PBEsol gives NbO$_4$Rh(001) surface (P2/c, no. 13) (12.8 Å thick layer) an E$_{vac}$ − E$_{CBM}$ of 5.6 eV.